Simulation summary

formula, symmetry, system, functional, formation energy [eV/atom], experimental value
AgInTe₂ (silver indium telluride), "Ibam, #72", -, r2SCAN+rVV10, -0.28, "AgInTe2 (I-42d): formation enthalpy -123 kJ/mol, or -0.3187 eV/atom"
elpasolite K₂NaScF₆, -, -, HSE06, -3.45, -
La₂TeI₂, "R3̄m, #166", -, r2SCAN+D4, -1.75, -
LaNi₅P₃, "Cmcm, #63", -, r²SCAN, -0.86, -
ZrNb₃, "Cmme, #67", -, r²SCAN, 0.05, -
SnTaS₂, "P6₃/mmc, #194", -, HSEsol, -0.99, -
V₂AlB₆, "P6/mmm, #191", -, GGA-PBE, -0.48, -
CuCrS₂ (copper chromium disulfide), "R3m, #160", -, GGA-PBEsol, -0.54, -
Ba₁₂Ni₂Sn₅, "P3, #143", spin-paired calculation, r²SCAN, -0.54, -
Cs2ThCl6, Fm-3m, -, r2SCAN0, -2.53, "Cs2ThCl6 (P-3m1): formation enthalpy -508.7 kcal/mol (298 K, solution calorimetry)"
Na₂PtGa, "P6₃/mmc, #194", -, r2SCAN+rVV10, -0.38, -
LuRhPtSi, Cmcm, -, r²SCAN, -1.25, -
Li2EuBO4, I-42m, -, r²SCAN, -2.60, -
HfOsPtSi, C2/m, -, r²SCAN, -0.84, -
NaBaCd4, F-43m, -, r²SCAN, -0.24, -
WMoO₆, "R3, #146", -, r²SCAN, -2.17, -
Pb3WO6, R-3, -, r²SCAN, -1.68, -
Cs₂TlBiBr₆, "C2/m, #12", -, r2SCAN+rVV10, -1.36, -
RbFeZnAs₂, "I4̄m2, #119", -, r2SCAN+rVV10, -0.43, -
Y2O2Te, I4/mmm, -, r2SCAN+rVV10, -3.30, -
RbCrCl₃, "Pm3̄m, #221", -, r2SCAN+rVV10, -1.85, -
K₂NaLuF₆, "I4/m, #87", -, HSE06, -3.43, -
A15 Mo3Sn, Pm-3n, -, r²SCAN, 0.06, -
K4ScCr2F12, Fdd2, -, r2SCAN+U, -3.29, -
KZrSe2, R-3m, -, r2SCAN+rVV10, -1.58, -
KRh₃Pb₂, "P6/mmm, #191", -, r²SCAN, 0.05, -
Rb2PaF7, C2/c, -, r2SCAN+rVV10, -3.80, -
KCuSc2S4, Cmcm, -, r2SCAN+rVV10, -1.78, -
BaIn₂SnS₆, "P1, #1", -, r2SCAN+rVV10, -1.03, -
Ca₂AuBi, "P4/mmm, #123", -, GGA-PBE, -0.78, -
HgHfCl₆, "R3̄, #148", -, r2SCAN+rVV10, -1.65, -
K₂Ta₃Cl₉, "C2/m, #12", -, rev-vdW-DF2, -1.66, -